α-scandium | r²SCAN+rVV10 | calculated density 3.02 g/cc | decomposition energy (negative if stable) 0 meV per atom | cohesive energy 4.21 eV atom⁻¹ | DOS(E<sub>F</sub>) 0.83 per eV per atom; vs experiment: density 2.99 g/cm³ (hexagonal, 298 K), cohesive energy 88 kcal/mol (heat of atomization at 298 K)
YInS3 in P21/m | r²SCAN+rVV10 | calculated density 3.65 g/cc | decomposition energy (negative if stable) 80 meV per atom | cohesive energy 4.76 eV atom⁻¹
Hf<sub>2</sub>ZrC<sub>3</sub> in P-3m1, trigonal | r2SCAN meta-GGA | calculated density 10.57 g/cc | decomposition energy (negative if stable) 3 meV per atom | DOS(E<sub>F</sub>) 0.12 per eV per atom
antimony selenide bromide in Pnma, orthorhombic | rev-vdW-DF2 | calculated density 5.37 g/cc | decomposition energy (negative if stable) -39 meV per atom; vs experiment: density 5.57 g/cm³ (298 K, X-ray)
PuBr3-type dysprosium trichloride | r²SCAN+rVV10 | calculated density 4.75 g/cc | decomposition energy (negative if stable) -791 meV per atom; vs experiment: DyCl3 (C2/m): density 3.67 g/cm³ (273 K)
Fe<sub>5</sub>GaAl<sub>2</sub> in P4/mmm, tetragonal | r2SCAN meta-GGA | calculated density 6.65 g/cc | decomposition energy (negative if stable) 90 meV per atom | cohesive energy 4.28 eV atom⁻¹ | DOS(E<sub>F</sub>) 0.55 per eV per atom
TiW3 in Fm-3m | r2SCAN meta-GGA | calculated density 15.77 g/cc | decomposition energy (negative if stable) 35 meV per atom | cohesive energy 7.19 eV atom⁻¹ | DOS(E<sub>F</sub>) 0.78 per eV per atom
Sr<sub>2</sub>Ga<sub>2</sub>GeO<sub>7</sub> in P2<sub>1</sub>, monoclinic | r2SCAN meta-GGA | calculated density 4.74 g/cc | decomposition energy (negative if stable) -31 meV per atom | cohesive energy 5.27 eV atom⁻¹
TlV2Cl8 in C2/m | r2SCAN meta-GGA | calculated density 2.87 g/cc | decomposition energy (negative if stable) 60 meV per atom | cohesive energy 3.40 eV atom⁻¹ | DOS(E<sub>F</sub>) 0.61 per eV per atom
TiGe<sub>2</sub>O<sub>6</sub> in P4<sub>2</sub>/mnm, tetragonal | r2SCAN meta-GGA | calculated density 5.50 g/cc | decomposition energy (negative if stable) 34 meV per atom | cohesive energy 5.56 eV atom⁻¹
chalcopyrite AgGaSe2 in I-42d | r2SCAN meta-GGA | calculated density 5.60 g/cc | decomposition energy (negative if stable) -40 meV per atom | cohesive energy 3.23 eV atom⁻¹; vs experiment: density 5.84 g/cm³ (chalcopyrite, X-ray), cohesive energy 3.651 eV per atom (mass spectrometry)
Ca3V2O7 in Cmc21 | r²SCAN+U | calculated density 4.00 g/cc